Calculated properties

When Sr-doped 180° (010) domain wall (Sr on the Zr site) in the polar orthorhombic Pca2_1 phase of ZrO$_{2}$ (Pbca-like wall, tetragonal mode reversed, polar layers in registry, charge state -2, defect at (0, 0, 0) in the nonpolar parent cell, one defect per 54 Å² of wall) is calculated with LDA on r²SCAN+rVV10 geometries (remark: not checked against measurements; uncorrected for its images' field, which can attract the wall), the energy of attraction between the defect and the domain wall (negative if they repel) is 0.093 eV and the absolute energy difference between the two domains is 0.000 eV.

We ran HSE06 on r²SCAN+rVV10 geometries on substitutional B on the Al site at the 180° domain wall lying in the (21$\bar{3}$0) plane of wurtzite AlN (IDB* model, kink interval 2½ cells, step mechanism: kink motion, charge: 0, wall area per defect: 123 Å²) (remark: not checked against measurements) and found that its energy of attraction between the defect and the domain wall (negative if they repel) is 0.223 eV and its absolute energy difference between the two domains is 0.000 eV.

We ran HSE06 on r²SCAN+rVV10 geometries on wurtzite AlN, 180° DW, (10$\bar{1}$0) wall plane, V_N at the wall (zigzag IDB* wall, defect charge q = +1, A$_{wall}$ = 93 Å² per defect) (remark: not checked against measurements; uncorrected for its images' field, which can attract the wall) and found that its energy of attraction between the defect and the domain wall (negative if they repel) is 0.212 eV and its absolute energy difference between the two domains is 0.000 eV.

When N-doped 180° (110) domain wall (N on the O site) in the polar orthorhombic Pca2_1 phase of HfO$_{2}$ (with the tetragonal pattern reversed and the polar layers in register, charge -1, defect at (0.25, 0.75, 0.25) of the non-polar parent's cell, 3-fold O site, one defect per 73 Å² of wall) is calculated with r²SCAN on r²SCAN+rVV10 geometries (remark: not checked against measurements; uncorrected for its images' field, which can attract the wall), the energy of attraction between the defect and the domain wall (negative if they repel) is -0.003 eV and the absolute energy difference between the two domains is 0.002 eV.

We ran LDA on r²SCAN+rVV10 geometries on substitutional Y on the Hf site with a paired O vacancy at the 180° domain boundary on the (100) plane in polar Pca2₁ HfO$_{2}$ (tetragonal mode preserved across the wall, polar layers in registry, q = +1, defect pair at (0, 0, 0) and (0.25, -0.25, -0.25) in the nonpolar parent cell, 3-fold coordinated O site, one pair per 51 Å² of wall) (remark: not checked against measurements; the wall slides freely from some places; the fixed cell favours places midway through a step; the wall is held partway through a step, so it depends on the defects' spacing; uncorrected for its images' field, which can attract the wall) and found that its energy of attraction between the defect and the domain wall (negative if they repel) is 0.474 eV.

When an O-site vacancy at the (010)-plane 180° domain wall in Pca2₁ orthorhombic HfO$_{2}$ (tetragonal motif maintained across the boundary, polar layers not offset, defect with charge +2 at (0.25, 0.75, 0.25) in the paraelectric parent cell, O site in 3-fold coordination, 53 Å² of boundary per defect) is calculated with LDA on r²SCAN+rVV10 geometries (remark: not checked against measurements; the wall slides freely from some places; the wall is held partway through a step, so it depends on the defects' spacing; uncorrected for its images' field, which can attract the wall), the energy of attraction between the defect and the domain wall (negative if they repel) is 0.596 eV.

When Ba in place of Hf at the 180° domain wall on (010) in polar orthorhombic (Pca21) Hf0.5Zr0.5O2 (with the tetragonal pattern reversed and the polar layers in register, which is locally Pbca, cations ordered in planes that alternate along c, charge -2, defect at (0, 0, 0) of the non-polar parent's cell, one defect per 53 Å² of wall) is calculated with PBEsol on r²SCAN+rVV10 geometries (remark: not checked against measurements; uncorrected for its images' field, which can attract the wall), the energy of attraction between the defect and the domain wall (negative if they repel) is 0.158 eV and the absolute energy difference between the two domains is 0.000 eV.

When W replacing Ti at the 180° (100) DW in tetragonal-phase PbTiO$_{3}$ (a and b constrained to SrTiO$_{3}$ substrate values, total defect charge q = +2, defect at x, y, z = (0.5, 0.5, 0.5) in the non-polar parent phase cell, one per 65 Å² of wall area) is calculated with r²SCAN+rVV10 (remark: not checked against measurements; uncorrected for its images' field, which can attract the wall), the energy of attraction between the defect and the domain wall (negative if they repel) is 0.039 eV and the absolute energy difference between the two domains is 0.001 eV.

When substitutional La on the Zr site with a paired O vacancy at the 180° domain boundary on the (100) plane in polar Pca2₁ ZrO$_{2}$ (with the tetragonal pattern reversed and the polar layers in register, charge +1, defect at (0, 0, 0) and (0.25, -0.25, 0.25) of the non-polar parent's cell, 3-fold O site, one defect per 51 Å² of wall) is calculated with r²SCAN+rVV10 (remark: not checked against measurements; the wall slides freely from some places; uncorrected for its images' field, which can attract the wall), the energy of attraction between the defect and the domain wall (negative if they repel) is 1.356 eV.

We ran PBEsol on r²SCAN+rVV10 geometries on Ta in place of Li at the 180° domain wall on (11-20) in R3c LiNbO3 (the Y wall, charge +4, defect at (0.25, 0.25, 0.25) of the non-polar parent's rhombohedral cell, one defect per 82 Å² of wall) (remark: not checked against measurements; a deeper place may be missing; uncorrected for its images' field, which can attract the wall) and found that its energy of attraction between the defect and the domain wall (negative if they repel) is 0.060 eV.

When substitutional Al on the Hf site with a paired O vacancy at the 180° domain boundary on the (010) plane in polar Pca2₁ HfO$_{2}$ (wall: locally Pbca with tetragonal pattern reversed and polar layers in register, charge: +1, defect positions: (0, 0, 0) and (-0.25, -0.25, -0.25) in nonpolar parent cell, site: O (CN 3), wall area per complex: 53 Å²) is calculated with LDA on r²SCAN+rVV10 geometries (remark: not checked against measurements; the defect partly reverses its neighbours; the defect changes its form as the wall passes; a layer can be half reversed, so the wall's places are only nominal; uncorrected for its images' field, which can attract the wall), the energy of attraction between the defect and the domain wall (negative if they repel) is -0.060 eV.

When the V_Al–O_N complex at the 180° (10$\bar{1}$0) domain wall in wurtzite AlN (IDB* (zigzag) domain wall, defect charge -2, positions (0.333, 0.667, 0) and (-0.333, 0.333, 0) in units of the non-polar parent lattice vectors, 93 Å² of wall per defect) is calculated with r²SCAN+rVV10 (remark: not checked against measurements; uncorrected for its images' field, which can attract the wall), the energy of attraction between the defect and the domain wall (negative if they repel) is 0.637 eV and the absolute energy difference between the two domains is 0.000 eV.

We ran r²SCAN+rVV10 on a positively charged hydrogen interstitial bound to N at the 180° domain wall on the (10$\bar{1}$0) plane of wurtzite AlN (zigzag IDB* wall, defect charge q = +1, A$_{wall}$ = 93 Å² per defect) (remark: not checked against measurements; the defect partly reverses its neighbours; uncorrected for its images' field, which can attract the wall) and found that its energy of attraction between the defect and the domain wall (negative if they repel) is 0.552 eV and its absolute energy difference between the two domains is 0.000 eV.

We ran r²SCAN on r²SCAN+rVV10 geometries on substitutional Gd on the Hf site with a paired O vacancy at the 180° domain boundary on the (010) plane in polar Pca2₁ Hf$_{0.5}$Zr$_{0.5}$O$_{2}$ (tetragonal pattern maintained, in-register polar layers, cation planes alternating along the c axis, defect charge +1, sites (0, 0, 0) and (0.25, -0.25, 0.25) in nonpolar parent coordinates, O site with CN = 3, DW area per defect 53 Å²) (remark: not checked against measurements; the wall slides freely from some places; the wall is held partway through a step, so it depends on the defects' spacing; uncorrected for its images' field, which can attract the wall) and found that its energy of attraction between the defect and the domain wall (negative if they repel) is 0.511 eV.

When Al in place of Hf paired with a vacancy of O at the 180° domain wall on (010) in polar orthorhombic (Pca21) Hf0.5Zr0.5O2 (with the tetragonal pattern kept and the polar layers in register, cations ordered in planes that alternate along c, charge +1, defect at (0, 0, 0) and (-0.25, -0.25, -0.25) of the non-polar parent's cell, 3-fold O site, one defect per 53 Å² of wall) is calculated with r²SCAN on r²SCAN+rVV10 geometries (remark: not checked against measurements; the defect partly reverses its neighbours; the wall slides freely from some places; uncorrected for its images' field, which can attract the wall), the energy of attraction between the defect and the domain wall (negative if they repel) is 0.833 eV.

We ran LDA on r²SCAN+rVV10 geometries on F-doped 180° (010) domain wall (F on the O site) in the polar orthorhombic Pca2_1 phase of Hf$_{0.5}$Zr$_{0.5}$O$_{2}$ (with the tetragonal pattern reversed and the polar layers in register, which is locally Pbca, cations ordered in planes that alternate along c, charge +1, defect at (0.25, 0.25, 0.25) of the non-polar parent's cell, 4-fold O site, one defect per 53 Å² of wall) (remark: not checked against measurements; uncorrected for its images' field, which can attract the wall) and found that its energy of attraction between the defect and the domain wall (negative if they repel) is 0.000 eV and its absolute energy difference between the two domains is 0.016 eV.

When a proton bound to O at the 180° domain wall on (100) in tetragonal PbTiO3 (with a and b clamped to SrTiO3, charge +1, defect at (0, 0.5, 0.5) of the non-polar parent's cell, one defect per 65 Å² of wall) is calculated with r²SCAN+rVV10 (remark: not checked against measurements; uncorrected for its images' field, which can attract the wall), the energy of attraction between the defect and the domain wall (negative if they repel) is 0.208 eV and the absolute energy difference between the two domains is 0.003 eV.

We ran r²SCAN on r²SCAN+rVV10 geometries on substitutional Y on the Zr site with a paired O vacancy at the 180° domain boundary on the (100) plane in polar Pca2₁ ZrO$_{2}$ (tetragonal mode preserved across the wall, polar layers in registry, q = +1, defect pair at (0, 0, 0) and (0.25, -0.25, 0.25) in the nonpolar parent cell, 3-fold coordinated O site, one pair per 51 Å² of wall) (remark: not checked against measurements; the defect changes its form as the wall passes; a layer can be half reversed, so the wall's places are only nominal; the wall slides freely from some places; the fixed cell favours places midway through a step; the wall is held partway through a step, so it depends on the defects' spacing; uncorrected for its images' field, which can attract the wall) and found that its energy of attraction between the defect and the domain wall (negative if they repel) is 0.477 eV.

When substitutional Y on the Hf site with a paired O vacancy at the 180° domain boundary on the (100) plane in polar Pca2₁ Hf$_{0.5}$Zr$_{0.5}$O$_{2}$ (tetragonal pattern maintained, in-register polar layers, cation planes alternating along the c axis, defect charge +1, sites (0, 0, 0) and (0.25, -0.25, -0.25) in nonpolar parent coordinates, O site with CN = 3, DW area per defect 51 Å²) is calculated with HSE06 on r²SCAN+rVV10 geometries (remark: not checked against measurements; the wall slides freely from some places; the fixed cell favours places midway through a step; the wall is held partway through a step, so it depends on the defects' spacing; uncorrected for its images' field, which can attract the wall), the energy of attraction between the defect and the domain wall (negative if they repel) is 0.481 eV.

We ran r²SCAN+rVV10 on Mg in place of Zn at the 180° domain wall on (10-10) in wurtzite ZnO (the zigzag inversion boundary IDB*, charge 0, one defect per 101 Å² of wall) (remark: not checked against measurements) and found that its energy of attraction between the defect and the domain wall (negative if they repel) is 0.019 eV and its absolute energy difference between the two domains is 0.000 eV.

When Nb in place of Hf at the 180° domain wall on (100) in polar orthorhombic (Pca21) HfO2 (with the tetragonal pattern kept and the polar layers in register, charge +1, defect at (0, 0, 0) of the non-polar parent's cell, one defect per 51 Å² of wall) is calculated with PBEsol on r²SCAN+rVV10 geometries (remark: not checked against measurements; the fixed cell favours places midway through a step; uncorrected for its images' field, which can attract the wall), the energy of attraction between the defect and the domain wall (negative if they repel) is 0.072 eV.

When substitutional Y on the Al site at the 180° domain wall lying in the (21$\bar{3}$0) plane of wurtzite AlN (kinked IDB* (one kink per 2½ cells) advancing by kink motion, -2% biaxial strain in the plane normal to the polar axis, defect charge 0, wall area per defect 81 Å²) is calculated with HSE06 on r²SCAN+rVV10 geometries (remark: not checked against measurements; a deeper place may be missing), the energy of attraction between the defect and the domain wall (negative if they repel) is 0.071 eV.

We ran LDA on r²SCAN+rVV10 geometries on a vacancy of O at the 180° domain wall on (100) in polar orthorhombic (Pca21) ZrO2 (with the tetragonal pattern reversed and the polar layers in register, charge 0, defect at (0.25, 0.75, 0.25) of the non-polar parent's cell, 3-fold O site, one defect per 51 Å² of wall) (remark: not checked against measurements; the wall slides freely from some places) and found that its energy of attraction between the defect and the domain wall (negative if they repel) is 0.342 eV.

We ran LDA on r²SCAN+rVV10 geometries on Sr-doped 180° (100) domain wall (Sr on the Hf site) in the polar orthorhombic Pca2_1 phase of HfO$_{2}$ (with the tetragonal pattern reversed and the polar layers in register, charge -2, defect at (0, 0, 0) of the non-polar parent's cell, one defect per 51 Å² of wall) (remark: not checked against measurements; uncorrected for its images' field, which can attract the wall) and found that its energy of attraction between the defect and the domain wall (negative if they repel) is 0.322 eV and its absolute energy difference between the two domains is 0.004 eV.